Calculated properties

Q: What does DFT-PBE give for monoclinic Pt4SiGe3 (#6) ((001)-plane biaxial strain: -1.2%)?
A: The electronic density of states near the Fermi level (within about 0.2 eV) is 0.473 states/eV per atom, the total energy per atom referenced to zero strain is 2.175 meV atom⁻¹ and the average of the two in-plane principal stresses (tension taken as positive) is -1.416 GPa.

Q: What does DFT-PBEsol give for hexagonal PdRuSi (#189) ((0001)-plane biaxial strain: -1%)?
A: The electronic density of states near the Fermi level (within about 0.2 eV) is 0.940 states/eV per atom, the spin polarization P close to the Fermi level is -4.30 %, the maximum atom-resolved spin moment is 0.100 Bohr magnetons, the total energy per atom referenced to zero strain is 2.310 meV atom⁻¹ and the average of the two in-plane principal stresses (tension taken as positive) is -2.534 GPa.

Q: What does DFT (LDA) give for GeSb2SeTe3 (Imm2)?
A: The V/N is 29.0 A^3/atom.

Task: estimate the DFT-PBE result for monoclinic LaPb2TaO6 (#12).
Answer: direction-averaged hole mass mh (harmonic mean) 0.877 m_0

Task: estimate the DFT-PBEsol result for rhombohedral TiSiC2 (#160) ((0001)-plane biaxial strain: -1%) (remark: doubtful).
Answer: CBM effective mass 0.79 m_0

As measured, unstrained InP (zinc blende, F-43m) has a band gap of 1.34 eV (300 K).
Q: What does GW (G0W0@PBEsol) give for zinc-blende InP (#216) ((001)-plane biaxial strain: -2%)?
A: The theoretical E_gap is 1.21 eV.

Q: What does PBEsol+SOC give for Co2Si-type Ni2Ge?
A: The electronic density of states near the Fermi level (within about 0.4 eV) is 0.491 states/eV per atom.

Task: estimate the DFT-PBE result for Sr2TiPbO6 (P4/mmm).
Answer: theoretical direct band gap 1.714 eV

Q: What does PBE+U give for Eu2NdPd2 (R-3)?
A: The V/N is 29.0 A^3/atom.

Q: What does GFN1-xTB (tight binding) give for orthorhombic WMo3S8 (#44) ((010)-plane biaxial strain: -2.25%, cell clamped out of plane) (remark: doubtful: it relaxed to a cell whose proportions differ from the given one's by over 8%)?
A: The theoretical direct band gap is 1.551 eV.

Q: What does DFT-PBE give for hexagonal Cs2Zn3N2O (#191)?
A: The crystal density is 3.439 g cm⁻³, the mean nearest-neighbour (NN) spacing is 2.481 Å, the a is 6.261 Å, the unit-cell parameter c is 7.196 Å and the ⟨dNN⟩ (O site, 6-fold coordination) is 3.615 Å.

Task: estimate the DFT-HSE06 result for monoclinic MgBi2SnO6 (#8) (at 2.5 GPa) (remark: doubtful: the step to a band edge, which was taken from another method's bands, may not hold here).
Answer: theoretical E_gap 4.11 eV

Q: What does PET-OMat-S (machine-learned potential) give for Co2ZrV2 (I4/mmm) (remark: without LO-TO splitting)?
A: The highest-frequency Γ mode without LO–TO splitting is 289 cm-1.

Task: estimate the DFT (LDA) result for monoclinic Cd3S2Se (#10).
Answer: ΔHf -0.54 eV atom⁻¹

Task: estimate the DFT-PBE result for orthorhombic Ba3LaPb2 (#71).
Answer: electronic density of states near the Fermi level (within about 0.2 eV) 0.990 states/eV per atom

Q: What does PET-OMat-S (machine-learned potential) give for Cs2Mg2SbBi (P4mm)?
A: The bulk modulus B0 is 15 GPa.

Q: What does DFT-PBEsol give for cubic antiperovskite Ca3GeO (remark: doubtful)?
A: The wavenumber of the lowest-lying optical phonon at the Brillouin zone centre (negative if imaginary) is 102.8 cm-1.

Task: estimate the DFT-PBEsol result for rhombohedral Ru3VO6 (#146) (remark: doubtful).
Answer: theoretical E_gap 0.00 eV

Task: estimate the SevenNet-l3i5 (machine-learned potential) result for monoclinic Ti3TaSi8 (#8) (uniaxial strain ε = +3.6% along [010]).
Answer: total energy per atom referenced to zero strain 8.693 meV atom⁻¹ and uniaxial normal stress (compression negative) 5.340 GPa

Q: What does HSEsol give for cubic Mg4SnN4 (#215)?
A: The theoretical direct band gap is 1.957 eV.

Task: estimate the DFT-PBEsol result for cubic Cs2LiGaCl6 (#225).
Answer: wavenumber of the lowest-lying optical phonon at the Brillouin zone centre (negative if imaginary) 56.86 cm-1

Task: estimate the DFT-PBE result for cubic MoNiSi (#216).
Answer: electronic density of states near the Fermi level (within about 0.2 eV) 0.912 states/eV per atom, average Fermi velocity 1.978 10⁵ m/s, spin polarization P close to the Fermi level 25.20 % and maximum atom-resolved spin moment 1.112 Bohr magnetons

Task: estimate the DFT-r2SCAN result for B2 PdLi ((001)-plane biaxial strain: +1%).
Answer: electronic density of states near the Fermi level (within about 0.2 eV) 0.294 states/eV per atom, average Fermi velocity 8.336 10⁵ m/s, total energy per atom referenced to zero strain 0.692 meV atom⁻¹ and average of the two in-plane principal stresses (tension taken as positive) 0.935 GPa

Task: estimate the DFT (LDA) result for LaYO3 (P3m1) (+1.5% uniaxial strain along [0001]).
Answer: total energy per atom referenced to zero strain 1.180 meV atom⁻¹ and uniaxial normal stress (compression negative) 1.768 GPa